Calculated properties

DFT-HSE06 gives S on C's site next to interstitial H in 4H-SiC (P63mc) (in its lowest form at each charge) (remark: not checked against measurements) a ΔEf (q = +1, EF = E_VBM) at a hydrostatic volume change ΔV/V0 = -1.5% of 268 meV, a ΔEf (q = +1, EF = E_VBM) at a hydrostatic volume change ΔV/V0 = +1.5% of -261 meV, a formation energy at -2% (001) biaxial strain relative to the unstrained crystal, charge state +1, Fermi level at the valence band maximum of 702 meV, a formation energy at +2% (001) biaxial strain relative to the unstrained crystal, charge state +1, Fermi level at the valence band maximum of -524 meV, a formation energy at -1% strain under [100] uniaxial stress relative to the unstrained crystal, charge state +1, energetically most favourable orientation, Fermi level at the valence band maximum of 186 meV and a formation energy at +1% strain under [100] uniaxial stress relative to the unstrained crystal, charge state +1, energetically most favourable orientation, Fermi level at the valence band maximum of -88 meV.
DD-r²SCAN gives a Ga substitutional on In in c-In2O3 (charge-state-specific ground-state geometry) (remark: not checked against measurements) a lowest principal elastic dipole moment at charge 0 (positive sign: defect expands the lattice) of -10.4 eV, an intermediate eigenvalue of the elastic dipole tensor in charge state 0 (positive for lattice expansion) of -10.4 eV and a highest principal component of the elastic dipole tensor, P_max (charge state 0, positive for expansion of the host) of -8.3 eV.
r²SCAN+rVV10//rev-vdW-DF2 gives SiCl adsorbed on Ni-terminated δ-Ni2Si(100) (axes b < a < c) precovered with 3.8 SiCl per nm² (surface cell area 1.05 nm²) (remark: the same calculation in rev-vdW-DF2 missed its lab check on clean surfaces) a reaction energy to form it from the gases SiH4, HCl and H2 of -2.12 eV and a coverage-induced change in adsorption energy from the clean surface (positive if weaker) of -0.40 eV.
PW6B95-D3(BJ)//ωB97X-D3(BJ) gives the gas-phase ligand exchange RuF5 + Al(C2H5)3 → Ru(C2H5)F4 + Al(C2H5)2F (remark: not checked against measurements; DFT didn't confirm the whole path; spin-contaminated; part of the path wasn't followed, so the barrier may be higher) a transition-state enthalpy at 298 K (relative to the separated reactants, quartet path) of -232.5 kJ/mol.
rev-vdW-DF2 gives an adlayer of NH3 on Al-terminated Ni2Al3(10-11) (1.21 nm² cell) a φ (coverage 0.8 nm⁻²) of 3.27 eV, an average Bader charge per adsorbate at a coverage of 0.8 nm⁻² of -0.08 e, a φ (coverage 4.1 nm⁻²) of 2.22 eV, an average Bader charge per adsorbate at a coverage of 4.1 nm⁻² of -0.18 e, a φ (coverage 5.8 nm⁻²) of 2.31 eV and an average Bader charge per adsorbate at a coverage of 5.8 nm⁻² of -0.24 e.
r²SCAN+rVV10 predicts that the band of the C-C stretch of CH bonded to two C (the 2nd highest in wavenumber of 4 such; 2 modes per cell) at the reacting site after the step RuCp2 → Ru(C5H5)* + C5H5* on bare Al(111) surface (cell area 1.1 nm²) (remark: the product may have lower forms) has a mean bond distance of the stretching bonds of 1.418 Å, a k∥ (Cartesian, interatomic, along the bond) of 27.9 eV/Å² and a relative weight of the specified vibration in the band of 73 %.
r²SCAN+rVV10 predicts that Sb_5 cluster on the clean InP(110) surface (lowest-energy geometry found, no chemical reaction with the support) (remark: this method missed its lab check; the flat form isn't level) has an Eb = [n E_adatom/slab − E_cluster/slab − (n − 1) E_slab]/n of 0.75 eV, a dissociation energy for loss of one atom as an isolated adatom of 0.55 eV, an Eb/n relative to isolated gas-phase atoms (positive = bound) of 2.77 eV and an energy required to break up into separate 3- and 2-atom clusters on the surface of 1.40 eV.
DFT-HSE06 predicts that C-site B complexed with H in the vicinity of the interface between SiO2 and basal-plane 4H-SiC (d = 3.8 Å into 4H-SiC, interface 1: SiO2/Si-face 4H-SiC(0001)) (remark: one site in one model; not checked against measurements) has a ΔEr for passivation at EF = (Ec + Ev)/2 of 4H-SiC (atoms exchanged with H2 molecules, negative = exothermic) of 0.48 eV.
binary-encounter-Bethe (BEB) theory on G0W0 levels//ωB97X-D3(BJ) gives gaseous Si(NMe2)3(OiPr) (name: tris(dimethylamino)(isopropoxy)silane) (remark: this method missed its lab check) a maximum total EI cross section of 39.8 Å².
rev-vdW-DF2 predicts that the reaction (CH3)3CNH2* → CH3C(CH2)(CH3)NH2* + H* on Ru(0001) precovered with 2.9 TMM per nm² (1.02 nm² cell, tmm: trimethylenemethane) (remark: this method missed its lab check on clean surfaces' barriers) has a forward activation barrier from the adsorbed reactant of 0.94 eV and an ETS relative to the gas-phase reactant of 0.56 eV.
DFT-r2SCAN gives a Zn atom (bonded to 4 O; 3.91 Å from the defect) at an O vacancy holding one H (charge -1; as H on metal; the missing O was bonded to 2 Ga and 1 Zn; nearest metals Ga at 1.5 Å, Ga at 1.5 Å, Zn at 2.1 Å, Zn at 3.5 Å and Zn at 3.6 Å) in amorphous In-Ga-Zn oxide (In:Ga:Zn = 1:4:1) (remark: such values missed their lab check; a learned potential made the glass; metals trap two of the electrons, and in HSE06 such forms are almost never as stable as charge +1; the sign means little, as η is near 1) a zinc-67 quadrupolar coupling C_Q of -13.6 MHz and an asymmetry parameter of the nuclear quadrupole interaction of 0.97.
rev-vdW-DF2 gives H loss from Si3H8* to give SiH3SiHSiH3* and H* on the Si-terminated (110) facet of Mo3Si already carrying 8.9 Cl adatoms per nm² (surface cell area 1.35 nm²) (remark: the saddle has no imaginary mode on a rigid slab; the layer rearranges into a higher form than its reference, and a lower one may exist; the barrier may be too low, as DFT didn't follow the whole path; the saddle is mainly another motion than the bond's breaking) a r(Si···H) of the scissile bond in the transition structure of 2.47 Å, a net charge on the adsorbate at the saddle point (Bader partitioning) of -0.30 e and a zero-point energy contribution to the forward activation barrier of 0.00 eV.
ωB97M-V/SMD//B3LYP-D4 predicts that the intermediate formed during Ga–N scission of the GaN model cluster GaCl2(H2O)-NHGa(OH)2(H2O) by aqueous HF (3 further explicit waters, etchant at 1 mol/L, a path on which the metal first binds the new group; at this point: with the bond whole and a new group other than water on the metal) has a Ga-N Wiberg bond order (bond to the leaving group) of 0.56, an IAO charge on the central Ga atom of 1.10 e, an IAO charge q(N) of the leaving atom of -0.95 e and a Wiberg bond order (WBO) of the new gallium–fluorine bond of 0.53.
r²SCAN+rVV10 predicts that wurtzite-type AlN with yttrium substituted on 8.33% of the cation sites ((0001) epitaxial film, biaxial strain of +3%, alloy modelled by one Al44Y4N48 SQS, spatially uniform P reversal passing through hexagonal BN-like layers) (remark: not checked against measurements) has a ferroelectric switching barrier of 207.9 meV per formula unit and an energy of the switched state referenced to the as-built state, dopants staying on the same sites of 0.5 meV per formula unit.
r²SCAN molecular dynamics predicts that the recoil ejection of HfBr2 from the surface of Br-substituted a-HfO2 that started with 6.7 OH per nm², with 6.7 Br per nm² replacing OH (one trajectory at 0 K in a 1.19 nm² cell, HfBr2 recoiling as a unit along the outward normal with 11.31 eV, having 2 Hf-O and 1 Hf-Br bonds to the surface and its Hf 2.07 Å under the highest atom) (remark: may be off, as the trajectory didn't conserve energy well; a learned potential made the glass) has a ΔE_pot at 191.23 fs of 6.37 eV, a ΔE_pot at 227.13 fs of 6.53 eV, a ΔE_pot at 262.97 fs of 7.00 eV, a ΔE_pot at 307.73 fs of 7.33 eV and a ΔE_pot at 363.93 fs of 7.38 eV.
LAK ΔSCF on r²SCAN geometries predicts that an O atom (neighbours Ga at 1.79 Å (which has 4 O), Zn at 1.99 Å (5 O), In at 2.17 Å (6 O); 3.92 Å from the defect) at an O vacancy (charge 0; the missing O was bonded to 2 In, 1 Ga and 1 Zn; nearest metals In at 1.7 Å, Ga at 1.8 Å, Zn at 2.2 Å, In at 2.4 Å and In at 3.4 Å) in amorphous In-Ga-Zn oxide (In:Ga:Zn = 3:2:1) (remark: not checked against measurements; a learned potential made the glass) has a core-electron binding energy shift ΔCEBE of O 1s from the O mean in the defect-free film of -0.34 eV.
PBEsol on HSE06 geometries predicts that a Li substitutional on Mg next to a N substitutional on O in MgO (charge +3, spin 1/2, about Cs symmetry, nucleus: Mg with 5 O at 1.95 to 2.14 Å and 1 N at 2.34 Å, 2.34 Å from the atom with the most spin, mean of 2 alike) (remark: the isotropic part lacks core polarization) has a ²⁵Mg Fermi contact term a_iso of 0.91 MHz and a b(²⁵Mg) = (A∥ − a)/2 of 0.18 MHz.
DD-PBE0 on HSE06 geometries gives a Hf substitutional on Zr next to a N substitutional on O in m-ZrO2 (S = 1/2 center of charge +2 and roughly C1 symmetry, on the O site coordinated by 3 Zr at 2.09 Å on average) a total spin population on the Hf atoms of 0.00 electrons, a total spin population on the N atoms of 0.77 electrons, a total spin population on the O atoms of 0.23 electrons and a total spin population on the Zr atoms of 0.01 electrons.
r²SCAN ΔSCF on r²SCAN+rVV10 geometries gives a C atom (bonded to H and 2 C; one of 2 alike) of intact adsorbed CoCp2 on adsorbate-free cubic-phase TaN(100) with structural distortion (at a coverage of 0.65/nm²) (remark: its lab check passed, but had no case like this; the thin slab distorts; the surface is metastable, as it has a lower form; partly dissociated, with a bond stretched by over 18%; the slab is probably too thin, so it may be 0.4 eV off) a C 1s BE (vs. EF, one-point calibration to experiment) of 284.53 eV.
PBEsol on r²SCAN geometries gives Na in solid solution in cubic RuSi (Pm-3m) (Δμi ≤ 0 and vacancy E_f ≥ 0 as the only bounds on the rich limits, no limits from other compounds) (remark: the same calculation in r2SCAN missed its lab check; this route is in doubt) an activation energy for Ru-vacancy-mediated diffusion at equilibrium under Ru-rich conditions, referenced to the most stable site of 7.77 eV and an equilibrium activation energy Q for diffusion via Ru vacancies in the Si-rich limit, measured from its lowest-energy site of 5.01 eV.
r²SCAN on HSE06 geometries gives a Ga substitutional on Si next to a Cu interstitial defect in alpha-quartz SiO2 (charge +1, spin 1/2, about C1 symmetry, nucleus: O with 2 Si at 1.68 Å and 1 Cu at 1.93 Å, 1.93 Å from the atom with the most spin) (remark: in a test radical the isotropic part was over 25% off the all-electron value) an isotropic ¹⁷O hyperfine constant A_iso of -26.4 MHz and an axial component of the ¹⁷O hyperfine tensor, (A∥ − A_iso)/2 of -8.11 MHz.
DFT-HSE06 gives substitutional C on an O site with added H near the amorphous Al2O3/amorphous InGa3Zn2O8 interface (within non-crystalline InGa3Zn2O8, 1.0 Å from interface no. 1) (remark: one site in one model; the passivant doesn't stay bonded at the defect) a total spin moment in charge state +4 of 1 μB and a largest atomic Hirshfeld spin population, on C, charge state +4 of 0.48 μB.
HSE06 on r²SCAN geometries predicts that an In atom (bonded to 6 O; 3.93 Å from the defect) at an O vacancy holding one H (charge -1; as H on metal; the missing O was bonded to 2 In and 2 Zn; nearest metals Zn at 2.0 Å, In at 2.0 Å, Zn at 2.2 Å, In at 2.4 Å and Zn at 3.1 Å) in a-InGaZnO (In:Ga:Zn = 5:1:6) (remark: such values missed their lab check, which had only other elements; a learned potential made the glass; it may ionize in a larger cell; metals trap two of the electrons, and in HSE06 such forms are almost never as stable as charge +1) has a ¹¹⁵In quadrupolar coupling constant C_Q of 261 MHz.
DFT-r2SCAN predicts that an O atom (bonded to 1 Ga and 3 Zn; 2.39 Å from the defect) at interstitial H (charge -1; as H on metal; nearest metals Ga at 1.7 Å, Ga at 1.8 Å, Zn at 2.7 Å, Zn at 3.0 Å and Ga at 3.1 Å) in non-crystalline Ga-Zn oxide of metal composition Ga:Zn = 2:1 (remark: not checked against measurements; a learned potential made the glass; usually not the lowest form at this charge; without the cell's charged background, about 0.2 eV higher per unit of positive charge; with the core hole its sign may differ) has an initial-state O 1s core-level binding energy shift relative to the O average in the defect-free film of -0.54 eV and an O 1s binding energy shift in the initial-state approximation, relative to the same atom without the defect of -0.60 eV.